Formula; Symmetry; System; Theory; Remark; Result
Si2CN4; Aea2; -; DFT (LDA); -; "one-third of the trace of the high-frequency dielectric tensor 3.555; zero-frequency electronic refractive index (directional average) 1.885"
HgMg3TeSe3; Amm2; -; DFT-PBEsol; doubtful; "one-third of the trace of the high-frequency dielectric tensor 7.020; zero-frequency electronic refractive index (directional average) 2.650"
ordered Cd0.75Zn0.25S; P-43m; -; DFT (LDA); doubtful; "one-third of the trace of the high-frequency dielectric tensor 6.516; zero-frequency electronic refractive index (directional average) 2.553"
Cs2Mg2Au2Se3S; Cm; -; DFT (r2SCAN); -; "one-third of the trace of the high-frequency dielectric tensor 4.572; zero-frequency electronic refractive index (directional average) 2.138"
AuAlS2; R-3m; -; AK13; -; "one-third of the trace of the high-frequency dielectric tensor 6.155; zero-frequency electronic refractive index (directional average) 2.481; double refraction (ne − no) 0.453"
strontium stannate; R-3c; -; DFT (r2SCAN); -; "one-third of the trace of the high-frequency dielectric tensor 3.964; zero-frequency electronic refractive index (directional average) 1.991; double refraction (ne − no) -0.024"
LiIBr2; P6_3/mmc; uniaxially strained by +2% along [1-100], zero transverse strain; DFT-PBEsol; doubtful; "one-third of the trace of the high-frequency dielectric tensor 5.015; zero-frequency electronic refractive index (directional average) 2.239"
Ba2OsO6; P-3m1; -; DFT-PBEsol; doubtful: two programs disagree under PBEsol; "one-third of the trace of the high-frequency dielectric tensor 6.324; zero-frequency electronic refractive index (directional average) 2.515"
SrCaHf3O8; Cm; -; DFT (r2SCAN); -; "one-third of the trace of the high-frequency dielectric tensor 3.571; zero-frequency electronic refractive index (directional average) 1.890"
ScRhZn4; F-43m; +1.2% uniaxial strain along [001]; DFT-PBEsol; doubtful; "one-third of the trace of the high-frequency dielectric tensor 29.32; zero-frequency electronic refractive index (directional average) 5.415"
BiSO3F; P2_1/m; -; DFT (r2SCAN); -; "one-third of the trace of the high-frequency dielectric tensor 3.319; zero-frequency electronic refractive index (directional average) 1.822"
MgAlBF8; Cm; -; r2SCAN+D3(BJ); -; "one-third of the trace of the high-frequency dielectric tensor 1.783; zero-frequency electronic refractive index (directional average) 1.335"